With hybrid DFT (HSE06), we obtain for substitutional CO on the Se site in a freestanding 2H-WSe2 monolayer (remark: not checked against measurements) a formation energy when neutral (from graphite, O2 gas and solid Se) of 1.23 eV.
Calculations on substitutional defect Fe_S in an unsupported 2H-WS2 sheet one monolayer thick with rev-vdW-DF2 (remark: not checked against measurements) yield a formation energy when neutral (from bcc Fe and α-S) of 4.30 eV.
With rev-vdW-DF2, we obtain for substitutional defect Sb_Mo in an unsupported 2H-MoS2 sheet one monolayer thick (remark: not checked against measurements) a formation energy when neutral (from solid Sb and bcc Mo) of 5.68 eV.